First-principles data

According to the Bethe-Salpeter equation (on r2SCAN's bands), Pb7SeCl12 [R-3] has a Bethe-Salpeter binding energy Eb of the first singlet exciton of 0.400 eV, a ΔEST of 252.6 meV, an oscillator strength of the first bright exciton along its strongest polarization direction of 2.7 per nm³, a total oscillator strength f_tot of the first bright exciton of 0.91 per nm³, an offset above S1 of the lowest singlet exciton that is not optically dark of 0.000 meV and an energy of the first bright exciton relative to the lowest singlet exciton of 0.000 meV.

According to the Bethe-Salpeter equation (on r2SCAN's bands), α-silver gallium oxide has a Bethe-Salpeter binding energy Eb of the first singlet exciton of 0.159 eV, an offset above S1 of the lowest singlet exciton that is not optically dark of 130 meV and a ΔEST of 20.9 meV.